First-principles data

NpAgNa$_2$O$_6$ in C2/m / r²SCAN (remark: Its Ag is formally divalent, but has no moment here. Opposed spins weren't tried, and may lie lower and have a far wider gap, so this state and its values may be false) / calculated band gap E$_g$ 0.71 eV